DFT results

formula; symmetry; case; functional; remark; result; lab value
SnBiSe2; P21/m; -; HSE; -; electronic density of states near the Fermi level (within about 0.2 eV) 0.227 states/eV per atom; -
Ir7Pd2; P-62m; -; r²SCAN; -; bulk elastic modulus 315 GPa; -
TaZr₃C₂N₂; #166; (0001) in-plane biaxial strain of -1%; r²SCAN; -; volume per atom 11.9 Å3/atom; -
ZrTeFI; #160; 40% unlike-species pairs, R3m ordering; DD-r2SCANH; -; calculated band gap Eg 1.64 eV; -
Ti₂CSn; #194; fixed Ti₂CGe cell; r2SCAN+SOC; -; calculated band gap Eg 0.00 eV; -
Mo3PtB4; Pmmm; -; rSCAN; -; electronic density of states near the Fermi level (within about 0.2 eV) 0.463 states/eV per atom; -
CuNi₄Pt₃; #139; P = 10 GPa; GGA-PBEsol; -; "electronic density of states near the Fermi level (within about 0.2 eV) 1.588 states/eV per atom; spin polarization P close to the Fermi level -36.74 %; highest spin moment of any atom 0.470 μ_B; orbital magnetic moment μL of the most magnetic species 0.016 μ_B"; -
Kr; #194; -; r2SCAN+rVV10; -; "strong-absorption onset (α = 10 μm⁻¹) 8.637 eV; optical reflectance for 589 nm light 3.639 %; n(589 nm) 1.471; extinction coefficient at 589 nm 0.000; n(193 nm) 1.591; extinction coefficient at 193 nm 0.000"; Kr (solid, Fm-3m): refractive index = 1.367 (at 589 nm, 67 K)
GaZn₄Y; #65; -; HSE; doubtful: it includes the strain energy of another functional's geometry; formation enthalpy -0.31 eV/atom; -
Ni₂CoRu₅; #139; P = 16 GPa; OFR2; -; "electronic density of states near the Fermi level (within about 0.2 eV) 1.029 states/eV per atom; spin polarization P close to the Fermi level 0.89 %; highest spin moment of any atom 1.204 μ_B"; -
CuCoTi₄; #123; under biaxial strain of +1% in the (110) plane, other dimensions fixed; SCAN+rVV10; -; calculated band gap Eg 0.00 eV; -
W2MnPtNi2; P4mm; -1.6% biaxial strain in the (100) plane; PBEsol+DMFT; -; calculated band gap Eg 0.00 eV; -